Computed values

| Formula | Space group | Case | Method | Lowest optical phonon at the zone centre (negative if imaginary) [cm⁻¹] |
|---|---|---|---|---|
| BaAg2Ga3 | P6/mmm | - | SevenNet-l3i5 (machine-learned potential) | 21.72 |
| Pd2CuSn | P4/mmm, No. 123 | in the Pd2AgSn lattice | MACE-MPA-0 (machine-learned potential) | 45.92 |
| ZrSeHBr | R3m, No. 160 | - | rev-vdW-DF2 | 121.1 |
| Sc3RhCo2Ge3 | Amm2 | - | SevenNet-l3i5 (machine-learned potential) | 76.13 |
| Ni2CoSi | F-43m | - | DFT-HSE06 | 202.7 |
| CsNa2Cl3 | P-3m1, No. 164 | - | PET-OMAD-S (machine-learned potential) | 58.29 |
| Co2BC3 | Fmmm, No. 69 | - | DFT-PBEsol | 106.8 |
| Ni5Al6 | Immm, No. 71 | - | PET-OMat-S (machine-learned potential) | 135.2 |
| Hf4CrN4 | I4/m, No. 87 | - | MACE-MPA-0 (machine-learned potential) | 98.23 |
| SrO3 | P-421m, No. 113 | - | MACE-MPA-0 (machine-learned potential) | 32.26 |
| Ti7CoCu8 | Pmm2, No. 25 | - | MACE-MPA-0 (machine-learned potential) | 79.06 |
| Pd4Ir4Si3Ge | I4mm | - | DFT-PBEsol | -47.01 |
| MnCo2Ni | P4/mmm, No. 123 | - | PET-OMat-S (machine-learned potential) | 188.8 |
| Ti2MoCu | Fm-3m, No. 225 | - | EAM (force field) | 193.3 |
| Al3VC2P2 | P-3m1, No. 164 | - | PET-MAD-S 1.6 (machine-learned potential) | 38.63 |
| Zn7Ni | Fm-3m | - | SevenNet-0 (machine-learned potential) | 52.91 |
| BeHg5Te6 | P3m1, No. 156 | - | DFT-PBEsol | 16.00 |
| TaCuTe5 | Cmcm, No. 63 | - | rVV10 | 24.82 |
| AuSnSb | F-43m, No. 216 | - | vdW-DF-cx | 85.03 |
| Ta9Cu | Cmmm, No. 65 | - | PET-OMat-S (machine-learned potential) | 20.02 |
| Cd2InSbO6 | R3, No. 146 | - | DFT-PBEsol | 92.13 |
| Y3Ir3Sn | Cmcm, No. 63 | - | MACE-MPA-0 (machine-learned potential) | 29.55 |
| Ba4Rh2Au2CN | I4/mmm, No. 139 | - | DFT-PBEsol | 18.44 |
| LuNiPd3In | R3m, No. 160 | - | DFT-PBEsol | -42.29 |